Computed values

MgAsP (C222), +0.75% shear strain between [001] and [010] by PBEsol => median energy of optical transitions 3.653 eV, E_strained − E_unstrained 0.102 meV atom⁻¹, stress in shear 0.195 GPa
CsICl6 (R-3, #148), -1.5% biaxial strain in the (0001) plane by HSE06+BSE => median energy of optical transitions 7.369 eV
Mg2HgZnS4 (Cm), +3% biaxial strain in the (010) plane, other dimensions held by PBEsol => median energy of optical transitions 5.505 eV, E_strained − E_unstrained 16.22 meV atom⁻¹, average in-plane normal stress (+ tensile, − compressive) 3.833 GPa
CaGeC2O6 (R-3, #148), on the lattice of CaSnC2O6 by r2SCAN => median energy of optical transitions 7.635 eV
aluminium tetraoxycarbide (Al4CO4) (Cmc2_1, #36) by HSE06+BSE => median energy of optical transitions 8.539 eV
GaAlO3 (Cmc21) by rev-vdW-DF2 => median energy of optical transitions 10.27 eV
SbGaO2Se (P4mm), +1.5% biaxial strain in the (001) plane by r2SCAN => median energy of optical transitions 4.697 eV
Li2CdSiS2Se2 (Fmm2) by BEEF-vdW => median energy of optical transitions 5.956 eV